formula; system; theory; remark; result
aqueous oxidation of the Si-Si bond of Si(SiH3)2(OH)-SiH3 (a cluster model of silicon) by H2O2 with F⁻; 3 further explicit waters, etchant at 1 mol/L, its parts already together, multistep oxidation; LC-ωPBE-D3(BJ)/SMD//B3LYP-D4; this method missed its lab check; "Δ‡G at 25 °C (greatest increase from the reactants or any preceding local minimum) 98.6 kJ mol⁻¹; decadic logarithm of the Eyring–Polanyi rate per bond in s⁻¹ at 25 °C with the pre-formed etchant complex at 1 mol dm⁻³ -4.5"
Si–O bond cleavage by aqueous HF2⁻ at SiF2-O in the SiF2O(SiH2O)2 ring (a cluster model of strained SiO2); 3 further explicit waters, etchant at 1 mol/L, a second alternative to the lowest path found, associative path; PBE0-D3(BJ)/SMD//B3LYP-D4; this method missed its lab check; Δ‡G at 25 °C (greatest increase from the reactants or any preceding local minimum) 30.6 kJ mol⁻¹
the aqueous cleavage of the Si-Si bond of SiH(NH2)2-SiH3 (a cluster model of silicon-rich nitride) by HF2⁻; 3 further explicit waters, etchant at 1 mol/L, associative path; ωB97M-V/SMD//B3LYP-D4; "this method missed its lab check; probably overstates the barrier, as another protonated group would leave first"; "Δ‡G at 25 °C (greatest increase from the reactants or any preceding local minimum) 55.8 kJ mol⁻¹; log10 k (Eyring, per bond, k in s⁻¹, 25 °C, 1 M etchant) 3.0"
the aqueous oxidation of the Si-Si bond of SiH(SiH3)2-SiH3 (a cluster model of silicon) by ClO⁻; 3 further explicit waters, etchant at 1 mol/L, one-step oxidation; ωB97M-V/SMD//B3LYP-D4; this method missed its lab check; "Δ‡G at 25 °C (greatest increase from the reactants or any preceding local minimum) 55.6 kJ mol⁻¹; log10 k (Eyring, per bond, k in s⁻¹, 25 °C, 1 M etchant) 3.0; log_10 of the per-bond second-order Eyring rate constant (M⁻¹ s⁻¹) at 25 °C in the dilute limit 3.0"
Si-Si bond cleavage in SiH(OH)2-SiH3 (a cluster model of silicon) by F⁻ in aqueous solution; 3 further explicit waters, etchant at 1 mol/L, an alternative to the lowest path found, associative path; ωB97M-V/SMD//B3LYP-D4; this method missed its lab check; Δ‡G at 25 °C (greatest increase from the reactants or any preceding local minimum) 42.5 kJ mol⁻¹
aqueous-phase scission of the germanium–sulfur bond in GeH2(OH)-SGeH3 (a molecular model for GeS2) by H3PO4; 3 further explicit waters, etchant at 1 mol/L, direct path with no adduct; LC-ωPBE-D3(BJ)/SMD//B3LYP-D4; this method missed its lab check; "Δ‡G at 25 °C (greatest increase from the reactants or any preceding local minimum) 85.2 kJ mol⁻¹; log10 k (Eyring, per bond, k in s⁻¹, 25 °C, 1 M etchant) -2.1"
Si–Si bond cleavage in the silicon cluster model Si(SiH3)F2-SiH3 by HF2⁻ in the presence of NH4⁺ in aqueous solution; 3 further explicit waters, etchant at 1 mol/L, its parts already together, an alternative to the lowest path found, associative path; ωB97M-V/SMD//B3LYP-D4; "this method missed its lab check; rough, as a constrained structure stands in for a saddle"; Δ‡G at 25 °C (greatest increase from the reactants or any preceding local minimum) 65.8 kJ mol⁻¹
cleavage of the Si-O bond in Si(SiH3)3-OH (Si cluster model) by aqueous HF; 3 further explicit waters, etchant at 1 mol/L, associative path; ωB97M-V/SMD//B3LYP-D4; this method missed its lab check; "Δ‡G at 25 °C (greatest increase from the reactants or any preceding local minimum) 69.1 kJ mol⁻¹; log10 k (Eyring, per bond, k in s⁻¹, 25 °C, 1 M etchant) 0.7; log_10 of the per-bond second-order Eyring rate constant (M⁻¹ s⁻¹) at 25 °C in the dilute limit 0.7"
the aqueous cleavage of the Si-N bond of SiH(OH)2-NHSiH3 (a cluster model of silicon nitride) by OH⁻; 3 further explicit waters, etchant at 1 mol/L, associative path; ωB97M-V/C-PCM//B3LYP-D4; "this method missed its lab check; ωB97M-V's Si-N barriers are far below those from measured etch rates"; "Δ‡G at 25 °C (greatest increase from the reactants or any preceding local minimum) 47.5 kJ mol⁻¹; log10 k (Eyring, per bond, k in s⁻¹, 25 °C, 1 M etchant) 4.5"
HF2⁻-induced splitting of ZrF3-OZr(OH)3 (ZrO2 model cluster) at its Zr–O bond under aqueous conditions; 3 further explicit waters, etchant at 1 mol/L, a path on which the metal first binds the new group; ωB97M-V/SMD//B3LYP-D4; "this method missed its lab check; the metal has fewer neighbors than in many solids, so may react far more easily than its film; the metal may hold too few waters; ωB97M-V's barriers on metals are below measured ones; forms with a further bridge, which can be much lower, were left out"; "Δ‡G at 25 °C (greatest increase from the reactants or any preceding local minimum) 49.9 kJ mol⁻¹; log10 k (Eyring, per bond, k in s⁻¹, 25 °C, 1 M etchant) 4.1"
rupture of the Si–Cl bond in SiCl2(OH)-Cl by hydrolysis in aqueous medium with HF as promoter; 3 further explicit waters, etchant at 1 mol/L, an alternative to the lowest path found, associative path; ωB97M-V/SMD//B3LYP-D4; this method missed its lab check; Δ‡G at 25 °C (greatest increase from the reactants or any preceding local minimum) 58.5 kJ mol⁻¹
aqueous-phase scission of the silicon–nitrogen bond in Si(CH2SiH3)(OH)2-NHSiH3 (a molecular model for SiCN) by H3PO4; 3 further explicit waters, etchant at 1 mol/L, associative path; LC-ωPBE-D3(BJ)/SMD//B3LYP-D4; "this method missed its lab check; ωB97M-V's Si-N barriers are far below those from measured etch rates"; "Δ‡G at 25 °C (greatest increase from the reactants or any preceding local minimum) 38.6 kJ mol⁻¹; log10 k (Eyring, per bond, k in s⁻¹, 25 °C, 1 M etchant) 6.0"